{"compound": "a-InGaZnO (In:Ga:Zn = 2:1:2)", "system": "In atom (bonded to 4 O; to 5 O without the defect; 3.64 Å from the defect) at interstitial H (charge -1; as H on metal; nearest metals In at 1.8 Å, Zn at 1.8 Å, In at 3.0 Å, Zn at 3.1 Å and Zn at 3.2 Å)", "method": "DFT (r2SCAN)", "remark": "such values missed their lab check, which had only other elements; a learned potential made the glass; usually not the lowest form at this charge", "quadrupole coupling C_Q of ¹¹⁵In [MHz]": 195, "field-gradient asymmetry η": 0.87}
{"compound": "gas-phase EI fragmentation pathway B(CF3)Cl2 + e⁻ → [BCl2]⁺ + CF3 + 2e⁻", "method": "PBE0-D3(BJ)//ωB97X-D3(BJ)", "remark": "not checked against measurements", "thermochemical threshold energy at 0 K [eV]": 11.52}